Calculated properties

Formula; Symmetry; Case; Method; Remark; Result
diamond cubic Si; No. 227; gallium-tin pair (Ga_{Si}–Sn_{Si}), net magnetization 1 μB (q = 0), 0 μB (q = -1); HSE06; the pair isn't bound at some charges; "mass-weighted displacement ΔQ between the charge states (0/-1) 1.36 amu^½ Å; largest displacement of an atom between the charge states (0/-1) 0.07 Å"
wurtzite GaN; No. 186; sulfur-vacancy pair (S_{N}–Vac_{N}), net magnetization 1 μB (q = +1), 0 μB (q = 0); HISS; -; "mass-weighted displacement ΔQ between the charge states (+1/0) 2.80 amu^½ Å; largest displacement of an atom between the charge states (+1/0) 0.19 Å"